Calculated properties

Compound & Symmetry & System & Theory & Remark & Result & measured \\
\hline
Cs2SnF6 & No. 164 & - & DFT-PBE & - & E_form -2.76 eV/atom & - \\
MgCoO2 & Pmn21 & (100) surface, 8.2 Å film & DFT (r2SCAN) & not the ground state & net magnetic moment μ 0.75 Bohr magnetons per atom & - \\
Cd4Hg2Se5S & No. 156 & - & DFT-PBEsol & - & highest zone-center phonon frequency of the computed cell 269.5 cm⁻¹; enthalpy of mixing ΔH_mix from the P3m1 end members Cd2HgS3 and Cd2HgSe3 0.307 meV per atom & - \\
SiO2 & C2 & Ga substituting for Si (site 2 of 3), 1 in 8 & DFT-PBE & - & calculated widest gap in the density of states around EF 5.862 eV; calculated energy gap between occupied and unoccupied states 0.000 eV & undoped SiO2 (quartz, P3121): band gap = 9.0 eV (approximate) \\
ZrPtSi2 & Pmc21 & neutral Zr vacancy, 32-atom cell & DFT-PBE & - & density of states within about 0.4 eV of the Fermi energy 0.444 states/eV per atom & - \\
NbSiC2 & No. 156 & neutral Si antisite on the Nb site, 36-atom supercell, referenced to the pure elements & DFT-PBEsol & - & defect formation energy -0.47 eV & - \\
Si3H & - & nanosheet & DFT-PBEsol & - & ionization energy 4.60 eV & - \\
Ge2AsP & No. 8 & nanosheet, number of layers: 1 & PET-OMAD-S+D3(BJ) (machine-learned potential) & - & E_form 0.13 eV/atom & - \\
hcp Ni(0001) & No. 194 & 18.1-Å-thick slab & DFT-PBEsol & - & net magnetic moment μ 0.62 Bohr magnetons per atom & - \\
In2GaAl3P6 & Cm & - & DFT-PBEsol & - & hardness (Vickers, empirical estimate) 6.248 GPa; polycrystalline longitudinal sound velocity 6.133 km/s; vt (polycrystal) 3.402 km/s; elastic-constant Debye temperature TD 403.2 K & - \\
cubic ZrC(110) & - & 9.9-Å-thick slab & DFT-PBEsol & - & WF 3.32 eV & ZrC (Fm-3m): work function = 3.8 eV \\
Ga3AsN2(010) & No. 36 & 8.9-Å-thick slab & HSE03 & - & calculated minimum direct band gap 2.016 eV & - \\
Al4AsSb3(11-20) & No. 160 & 8.5-Å-thick slab & PBE+D3(BJ) & doubtful: it includes the strain energy of another functional's geometry & surface energy 0.73 J/m2 & - \\
L10 AuAg(101) & No. 123 & 12.0-Å-thick slab & DFT-PBEsol & - & WF 4.88 eV & - \\
Li2Nb2N3F3 & C2 & - & DFT-PBEsol & - & ε∞ (isotropic average) 7.647; zero-frequency electronic refractive index (directional average) 2.765 & - \\
InYAl2N4 & P-42m & neutral Y vacancy, 32-atom cell & DFT-PBE & - & mean outward displacement of first-shell atoms from the defect site 0.086 angstrom; max. displacement of host atoms 0.141 angstrom & - \\